Compound & Symmetry & Case & Method & Result & measured \\
\hline
PbGeTe$_{4}$ & I422, No. 97 & -0.5% isotropic strain within the (001) plane & DFT (r2SCAN) & minimum optical phonon frequency ω$_{min}$ at the Γ point (imaginary modes negative) -112.1 1/cm & - \\
VCr3B2 & Fmm2 & +1.6% uniaxial strain along [001], other dimensions held & PET-OMat-S (machine-learned potential) & minimum optical phonon frequency ω$_{min}$ at the Γ point (imaginary modes negative) -169.8 1/cm & - \\
CuPdP & P4/nmm & - & MACE-MPA-0 (machine-learned potential) & minimum optical phonon frequency ω$_{min}$ at the Γ point (imaginary modes negative) 55.89 1/cm & - \\
Nb4N5 & I4/m & -1.6% biaxial strain in the (001) plane & DFT (r2SCAN) & minimum optical phonon frequency ω$_{min}$ at the Γ point (imaginary modes negative) 149.9 1/cm & - \\
ordered In$_{0.2}$Al$_{0.8}$Sb & Imm2, No. 44 & ε$_{biax}$ = +3% in the (001) plane, all other strains zero & DFT (PBEsol) & minimum optical phonon frequency ω$_{min}$ at the Γ point (imaginary modes negative) 44.56 1/cm & - \\
InBSb2 & P-4m2 & +1% uniaxial strain along [100] & DFT (PBEsol) & minimum optical phonon frequency ω$_{min}$ at the Γ point (imaginary modes negative) 22.34 1/cm & - \\
Mg2Y & Fd-3m & - & HSE12s & minimum optical phonon frequency ω$_{min}$ at the Γ point (imaginary modes negative) 100.9 1/cm & - \\
Na$_{2}$CdZn$_{3}$AlGaS$_{8}$ & P1, No. 1 & constrained to the Ag$_{2}$CdZn$_{3}$AlGaS$_{8}$ lattice & DFT (PBEsol) & minimum optical phonon frequency ω$_{min}$ at the Γ point (imaginary modes negative) 46.18 1/cm; direction-averaged optical dielectric constant 5.212; directionally averaged long-wavelength refractive index 2.283 & - \\
Al$_{4}$CO$_{4}$ & Cmc2$_{1}$, No. 36 & +2% strain along the [010] axis, no transverse cell relaxation & DFT (r2SCAN) & minimum optical phonon frequency ω$_{min}$ at the Γ point (imaginary modes negative) 157.9 1/cm; direction-averaged optical dielectric constant 3.142; directionally averaged long-wavelength refractive index 1.772 & unstrained Al4CO4 (orthorhombic): refractive index 2.01 (at 589 nm, greatest principal value) \\
Cd2MnI5Cl & Cm & -1.5% uniaxial strain along [100] & r²SCAN+rVV10 & minimum optical phonon frequency ω$_{min}$ at the Γ point (imaginary modes negative) 38.29 1/cm & - \\
Sr$_{2}$SbSnAs & P2$_{1}$/m, No. 11 & - & DFT (PBEsol) & minimum optical phonon frequency ω$_{min}$ at the Γ point (imaginary modes negative) 39.64 1/cm & - \\
HfSnO$_{4}$ & I$\bar{4}$m2, No. 119 & -0.8% isotropic strain within the (110) plane & DFT (PBEsol) & minimum optical phonon frequency ω$_{min}$ at the Γ point (imaginary modes negative) 124.0 1/cm; mean κ$_{lat}$ (T = 300 K) 19.07 W/m-K; phonon thermal conductivity κ$_{ph}$ in the plane normal to c at 300 K 23.38 W/m-K; lattice contribution to the c-axis thermal conductivity at 300 K 10.44 W/m-K; directionally averaged lattice thermal conductivity at 300 K without isotope scattering 19.30 W/m-K & - \\
L12 Ni$_{3}$Ge & - & - & DFT (LDA) & minimum optical phonon frequency ω$_{min}$ at the Γ point (imaginary modes negative) 173.8 1/cm & - \\
ordered Ba$_{0.5}$Ca$_{0.5}$N$_{2}$ & C2, No. 5 & -3% isotropic strain within the (001) plane & DFT (PBEsol) & minimum optical phonon frequency ω$_{min}$ at the Γ point (imaginary modes negative) 123.9 1/cm & - \\
BiSeI & P6$_{3}$mc, No. 186 & - & vdW-DF-cx & minimum optical phonon frequency ω$_{min}$ at the Γ point (imaginary modes negative) 21.75 1/cm & - \\
Sn$_{4}$PbSe$_{5}$ & I4/m, No. 87 & under an applied pressure of 4 GPa & MACE-MPA-0 (machine-learned potential) & minimum optical phonon frequency ω$_{min}$ at the Γ point (imaginary modes negative) 39.66 1/cm & - \\
CaZn$_{2}$Si$_{2}$ & P6$_{3}$/mmc, No. 194 & - & PET-OMAD-S (machine-learned potential) & minimum optical phonon frequency ω$_{min}$ at the Γ point (imaginary modes negative) -51.29 1/cm & - \\
Al$_{3}$InPAsSb$_{2}$ & Amm2, No. 38 & constrained to the Al$_{3}$GaPAsSb$_{2}$ lattice & PET-OMAD-S (machine-learned potential) & minimum optical phonon frequency ω$_{min}$ at the Γ point (imaginary modes negative) 40.56 1/cm & - \\
27R-SiC & R3m, No. 160 & -2% strain applied along the [0001] axis & DFT (PBEsol) & minimum optical phonon frequency ω$_{min}$ at the Γ point (imaginary modes negative) 99.31 1/cm; direction-averaged optical dielectric constant 7.153; directionally averaged long-wavelength refractive index 2.675; optical anisotropy Δn (n$_{e}$ − n$_{o}$) 0.029 & unstrained SiC (3C, F-43m): electronic permittivity 6.38 (infrared transmission); unstrained SiC (phase not stated): size of the birefringence 0.043 (visible); unstrained SiC (wurtzite, P63mc): refractive index 2.654 \\
Nb$_{9}$Fe$_{2}$Ru & C2/m, No. 12 & -1% isotropic strain within the (001) plane & DFT (r2SCAN) & minimum optical phonon frequency ω$_{min}$ at the Γ point (imaginary modes negative) 103.0 1/cm & - \\
La$_{2}$Rh$_{2}$AlSi & P4mm, No. 99 & constrained to the La$_{2}$Co$_{2}$AlSi lattice & DFT (r2SCAN) & minimum optical phonon frequency ω$_{min}$ at the Γ point (imaginary modes negative) 95.52 1/cm & - \\
LiAg2La3O6 & C2/m & - & r²SCAN+D4 & minimum optical phonon frequency ω$_{min}$ at the Γ point (imaginary modes negative) 44.40 1/cm; direction-averaged optical dielectric constant 4.052; directionally averaged long-wavelength refractive index 2.013 & - \\
Rb$_{2}$Zn$_{2}$AsSb & P$\bar{6}$m2, No. 187 & - & DFT (PBEsol) & minimum optical phonon frequency ω$_{min}$ at the Γ point (imaginary modes negative) 38.07 1/cm & - \\
Sb$_{3}$InSe$_{2}$S$_{2}$Te$_{2}$ & Cm, No. 8 & constrained to the Sb$_{3}$GaSe$_{2}$S$_{2}$Te$_{2}$ lattice & PET-OMat-S+D3(BJ) (machine-learned potential) & minimum optical phonon frequency ω$_{min}$ at the Γ point (imaginary modes negative) 36.60 1/cm & - \\